Simulation summary

| Compound | Symmetry | Case | Functional | Computed electronic band gap [eV] |
|---|---|---|---|---|
| (010)-oriented Sc₅SeS₅ surface | P1̄ | 10.9-Å-thick slab | HSE06 | 0.00 |